Simulation summary

formula; space group; theory; remark; enthalpy of formation [eV/atom]
trigonal In₂NiAu₃; P3m1; optB88-vdW; doubtful: it includes the strain energy of another functional's geometry; 0.10
cubic Cu₂KRbH₄; F4̄3m; PET-OMat-S (machine-learned potential); -; -0.10
tetragonal BiPd₆La; P4/mmm; SCAN; doubtful: it includes the strain energy of another functional's geometry; -0.49
orthorhombic In₅Pd₂Ba; Immm; DFT (r2SCAN); -; -0.59
monoclinic AlGa₂PSe₃; Cm; MS2; doubtful: it includes the strain energy of another functional's geometry; -0.65
rhombohedral AgSbO₂; R3̄m; SevenNet-l3i5 (machine-learned potential); -; -0.32
cubic GaIr₃; Fm3̄m; DFT (r2SCAN); -; 0.18
Hf2IrRhPd2Ga2; P-4m2; r2SCAN-L; doubtful: it includes the strain energy of another functional's geometry; -0.75
tetragonal AgGdMg₂; I4/mmm; DFT (PBEsol); -; -0.10
orthorhombic ZrAg₂Cs₂Se₄; C222; optB88-vdW; -; -1.14
tetragonal AlAgMg₂Te₄; I4̄2m; DFT (r2SCAN); -; -0.74
ScPtCuSn; F-43m; DFT (r2SCAN); -; -0.71
rhombohedral Al₄InN₂P₃; R3m; vdW-DF; doubtful: it includes the strain energy of another functional's geometry; -0.65
orthorhombic PtPdTe₄; Pca2₁; DFT (r2SCAN); -; -0.29
trigonal PtRh₂Cd₆; P3̄m1; MACE-MPA-0 (machine-learned potential); -; -0.11
MgZnPbMnO6; R3; r2SCAN+rVV10; doubtful: it includes the strain energy of another functional's geometry; -1.88
cubic Au₃Sb; Pm3̄m; hybrid DFT (HSE06); -; 0.07
orthorhombic Pb₄Ni₄Y₃; Immm; r2SCAN+rVV10; -; -0.37
VSn3S4Te4; P3m1; rMS-RPBEl; doubtful: it includes the strain energy of another functional's geometry; -0.20
Cu3AgPb2S4Se2; P1; DFT (LDA); doubtful: it includes the strain energy of another functional's geometry; -0.20
cubic Co₄RhTa; F4̄3m; BLYP; doubtful: it includes the strain energy of another functional's geometry; -0.11
cubic Mo₅V₃; Im3̄m; SevenNet-l3i5 (machine-learned potential); -; -0.08
tetragonal SnPt₈; I4/mmm; DFT (PBEsol); -; -0.17
hexagonal Ga₂NbZr₃C₂; P6̄m2; OFR2; doubtful: it includes the strain energy of another functional's geometry; -0.78
cubic GaRh₂Mn; Fm3̄m; rSCAN; doubtful: it includes the strain energy of another functional's geometry; -0.69
monoclinic Pt₂ZrSe₅Te; Cm; hybrid DFT (HSE06); doubtful: it includes the strain energy of another functional's geometry; -0.75
rhombohedral Sn₃InAu₃; R3̄; DFT (r2SCAN); -; -0.06
tetragonal WRb₄O₅; I4; DFT (PBEsol); -; -1.93
orthorhombic Nb₂HfTi₃GeSi₂; Amm2; LAK; doubtful: it includes the strain energy of another functional's geometry; -0.68
tetragonal Hf₅Ta₄Ti; P4/mmm; r2SCAN-L; -; 0.19
La2Cd6SiGe; Amm2; SG4; doubtful: it includes the strain energy of another functional's geometry; -0.38
monoclinic Al₂Ag₈P; C2/m; DFT (PBEsol); -; 0.01